Crystal & Symmetry & Theory & Predicted lowest Ce³⁺ 4f → 5d excitation energy [eV] \\
\hline
SrAlSiN3 & Pmc21 & r2SCAN+U ΔSCF, scaled to measurement & 2.68 \\